With r2SCAN+rVV10//rev-vdW-DF2, we obtain for OH on Mo(110) precovered with 1.7 ethylbenzene molecules per nm² (1.75 nm² cell, PhEt: ethylbenzene) (remark: the same calculation in rev-vdW-DF2 missed its lab check on clean surfaces; the search may have missed a lower arrangement of the layer; the clean surface's cell may differ in width) an adsorption energy relative to that on the clean surface (positive = destabilized) of 0.20 eV. Calculations on SiH3SiH2 adsorbed on Ru(0001) with an O precoverage of 11.8 nm⁻² (1.02 nm² cell) with RPBE//rev-vdW-DF2 (remark: the same calculation in rev-vdW-DF2 missed its lab check on clean surfaces; an adsorbate has partly split; an adsorbed state may be short-lived) yield an adsorption energy relative to that on the clean surface (positive = destabilized) of 3.45 eV.